Relaxed structures from a DFT study of a neutral Ge atom on Si's site in clean Si(001)-2×1, with its top layer of As

They can include metastable forms and reference structures, such as a clean host or a free molecule. Learned potentials proposed many of the starting structures, and made any amorphous part.

A slab (As16GeH32Si207), relaxed in r2SCAN+rVV10 with the first 64 atoms held:
256
Lattice="15.3748 0 0 0 15.3748 0 0 0 32.5" pbc="T T F"
H 1.133 1.922 6
H 2.711 1.922 6
H 4.977 1.922 6
H 6.554 1.922 6
H 8.82 1.922 6
H 10.398 1.922 6
H 12.664 1.922 6
H 14.242 1.922 6
H 1.133 5.766 6
H 2.711 5.766 6
H 4.977 5.766 6
H 6.554 5.766 6
H 8.82 5.766 6
H 10.398 5.766 6
H 12.664 5.766 6
H 14.242 5.766 6
H 1.133 9.609 6
H 2.711 9.609 6
H 4.977 9.609 6
H 6.554 9.609 6
H 8.82 9.609 6
H 10.398 9.609 6
H 12.664 9.609 6
H 14.242 9.609 6
H 1.133 13.453 6
H 2.711 13.453 6
H 4.977 13.453 6
H 6.554 13.453 6
H 8.82 13.453 6
H 10.398 13.453 6
H 12.664 13.453 6
H 14.242 13.453 6
Si 0 1.922 6.968
Si 3.844 1.922 6.968
Si 7.687 1.922 6.968
Si 11.531 1.922 6.968
Si 0 5.766 6.968
Si 3.844 5.766 6.968
Si 7.687 5.766 6.968
Si 11.531 5.766 6.968
Si 0 9.609 6.968
Si 3.844 9.609 6.968
Si 7.687 9.609 6.968
Si 11.531 9.609 6.968
Si 0 13.453 6.968
Si 3.844 13.453 6.968
Si 7.687 13.453 6.968
Si 11.531 13.453 6.968
Si 0 0 8.327
Si 3.844 0 8.327
Si 7.687 0 8.327
Si 11.531 0 8.327
Si 0 3.844 8.327
Si 3.844 3.844 8.327
Si 7.687 3.844 8.327
Si 11.531 3.844 8.327
Si 0 7.687 8.327
Si 3.844 7.687 8.327
Si 7.687 7.687 8.327
Si 11.531 7.687 8.327
Si 0 11.531 8.327
Si 3.844 11.531 8.327
Si 7.687 11.531 8.327
Si 11.531 11.531 8.327
Si 1.922 0 9.68
Si 5.766 0 9.688
Si 9.609 0 9.68
Si 13.453 0 9.688
Si 1.922 3.844 9.68
Si 5.766 3.844 9.688
Si 9.609 3.844 9.68
Si 13.453 3.844 9.689
Si 1.922 7.687 9.68
Si 5.766 7.687 9.688
Si 9.609 7.687 9.68
Si 13.453 7.687 9.689
Si 1.922 11.531 9.68
Si 5.766 11.531 9.688
Si 9.609 11.531 9.68
Si 13.453 11.531 9.688
Si 1.922 1.922 11.035
Si 9.609 1.922 11.035
Si 1.922 5.766 11.035
Si 9.609 5.766 11.035
Si 1.922 9.609 11.035
Si 9.609 9.609 11.035
Si 1.922 13.453 11.035
Si 9.609 13.453 11.035
Si 5.766 1.922 11.05
Si 13.453 1.922 11.051
Si 5.766 5.766 11.05
Si 13.453 5.766 11.05
Si 5.766 9.609 11.05
Si 13.453 9.609 11.051
Si 5.766 13.453 11.05
Si 13.452 13.453 11.05
Si 0.009 1.922 12.401
Si 3.835 1.922 12.401
Si 7.697 1.922 12.402
Si 11.522 1.922 12.402
Si 0.009 5.765 12.401
Si 3.835 5.766 12.401
Si 7.697 5.765 12.401
Si 11.522 5.766 12.401
Si 0.009 9.609 12.401
Si 3.835 9.609 12.401
Si 7.697 9.609 12.402
Si 11.522 9.609 12.402
Si 0.009 13.453 12.4
Si 3.835 13.453 12.401
Si 7.697 13.453 12.401
Si 11.521 13.453 12.401
Si 0.014 -0.001 13.759
Si 3.83 0 13.761
Si 7.702 0 13.76
Si 11.516 0 13.761
Si 0.014 3.844 13.76
Si 3.83 3.844 13.761
Si 7.702 3.844 13.761
Si 11.516 3.844 13.761
Si 0.014 7.687 13.76
Si 3.83 7.687 13.761
Si 7.702 7.687 13.761
Si 11.517 7.687 13.761
Si 0.014 11.532 13.76
Si 3.83 11.531 13.761
Si 7.702 11.531 13.761
Si 11.516 11.531 13.761
Si 1.922 -0.001 15.148
Si 5.766 0 15.09
Si 9.609 0 15.15
Si 13.453 0 15.089
Si 1.922 3.844 15.149
Si 5.766 3.844 15.09
Si 9.609 3.844 15.15
Si 13.453 3.844 15.089
Si 1.922 7.687 15.149
Si 5.766 7.687 15.09
Si 9.609 7.687 15.15
Si 13.453 7.687 15.089
Si 1.922 11.532 15.148
Si 5.766 11.531 15.09
Si 9.609 11.531 15.15
Si 13.453 11.532 15.089
Si 5.766 1.922 16.437
Si 13.453 1.921 16.435
Si 5.766 5.766 16.437
Si 13.452 5.766 16.437
Si 5.766 9.609 16.437
Si 13.453 9.61 16.435
Si 5.766 13.453 16.437
Si 13.453 13.453 16.436
Si 1.921 1.921 16.519
Si 9.609 1.922 16.522
Si 1.922 5.766 16.521
Si 9.609 5.766 16.522
Si 1.92 9.61 16.519
Si 9.608 9.609 16.522
Si 1.924 13.453 16.521
Si 9.609 13.453 16.522
Si 3.886 1.919 17.835
Si 7.643 1.923 17.84
Si 11.576 1.921 17.836
Si 15.329 1.921 17.836
Si 3.888 5.766 17.838
Si 7.643 5.766 17.839
Si 11.575 5.766 17.839
Si 15.33 5.766 17.837
Si 3.886 9.612 17.835
Si 7.642 9.608 17.84
Si 11.576 9.61 17.836
Si 15.329 9.61 17.836
Si 3.89 13.453 17.839
Si 7.643 13.453 17.839
Si 11.576 13.453 17.837
Si 15.331 13.453 17.836
Si 3.91 0.001 19.198
Si 7.624 0 19.198
Si 11.596 0 19.195
Si 15.312 -0.001 19.195
Si 3.904 3.84 19.193
Si 7.623 3.845 19.2
Si 11.595 3.842 19.196
Si 15.308 3.843 19.195
Si 3.904 7.691 19.193
Si 7.623 7.686 19.201
Si 11.595 7.689 19.196
Si 15.308 7.688 19.196
Si 3.91 11.531 19.198
Si 7.624 11.53 19.198
Si 11.596 11.531 19.196
Si 15.312 11.532 19.195
Si 1.923 0 20.423
Si 9.611 0.001 20.423
Si 1.919 3.842 20.422
Si 9.61 3.841 20.427
Si 1.919 7.689 20.422
Si 9.611 7.69 20.427
Si 1.922 11.531 20.423
Si 9.61 11.53 20.423
Si 5.767 0.002 20.686
Si 13.455 -0.001 20.68
Si 5.759 3.838 20.68
Si 13.452 3.843 20.683
Si 5.759 7.693 20.681
Si 13.452 7.688 20.683
Si 5.767 11.529 20.686
Si 13.455 11.532 20.68
Si 1.923 1.921 21.727
Si 9.612 1.92 21.732
Si 1.909 5.765 21.723
Si 9.634 5.765 21.724
Si 1.923 9.61 21.727
Si 9.612 9.611 21.732
Si 1.924 13.453 21.726
Si 9.612 13.453 21.725
Si 5.771 1.922 22.101
Si 13.456 1.919 22.09
Si 5.719 5.765 22.073
Si 13.451 5.766 22.094
Si 5.771 9.609 22.101
Si 13.456 9.612 22.09
Si 5.768 13.453 22.094
Si 13.455 13.453 22.091
Si 0.177 1.92 23.251
Si 3.668 1.922 23.253
Si 7.872 1.914 23.265
Si 11.362 1.918 23.252
Si 0.17 5.766 23.253
Si 3.646 5.765 23.254
Ge 7.839 5.765 23.263
Si 11.361 5.765 23.261
Si 0.177 9.61 23.251
Si 3.668 9.61 23.253
Si 7.872 9.616 23.265
Si 11.362 9.613 23.252
Si 0.178 13.454 23.252
Si 3.669 13.452 23.253
Si 7.868 13.454 23.252
Si 11.358 13.453 23.25
As 0.646 0 24.679
As 3.198 0 24.68
As 0.639 3.843 24.68
As 3.19 3.843 24.681
As 8.359 3.801 24.724
As 10.906 3.833 24.685
As 0.64 7.689 24.679
As 3.191 7.688 24.681
As 8.358 7.729 24.724
As 10.905 7.697 24.685
As 0.646 11.532 24.68
As 3.198 11.531 24.68
As 8.339 11.541 24.682
As 10.892 11.534 24.68
As 8.34 15.366 24.682
As 10.893 15.372 24.681
